In experiments on BrCu (F-43m), the C11 is 43.5 GPa and the C12 is 34.9 GPa.
Q: What does BEEF-vdW give for zinc-blende BrCu?
A: The shear modulus (isotropic average) is 10.2 GPa, the isotropic Young's modulus is 28.0 GPa, the Poisson's ratio (polycrystalline average) is 0.369, the single-crystal elastic constant C11 is 42.8 GPa, the single-crystal elastic constant C12 is 31.9 GPa and the single-crystal elastic constant C13 is 31.9 GPa.

Task: estimate the optB86b-vdW result for NaO$_{4}$V$_{2}$ (space group C2/c).
Answer: spin moment of vanadium 0.00 μ_B

Task: estimate the B3LYP result for ClO$_{3}$PbV (space group Pnma).
Answer: enthalpy of formation -2.08 eV atom⁻¹

When F4LiY (I41/a) is measured, the C33 is 156 GPa (single crystal), the C44 is 40.9 GPa (tetragonal, single crystal, 298 K) and the C66 is 17.7 GPa (tetragonal, single crystal, 298 K).
Q: What does r²SCAN+D4 give for F$_{4}$LiY (space group I4$_{1}$/a)?
A: The single-crystal elastic constant C33 is 174 GPa, the single-crystal elastic constant C44 is 41.1 GPa and the single-crystal elastic constant C66 is 23.4 GPa.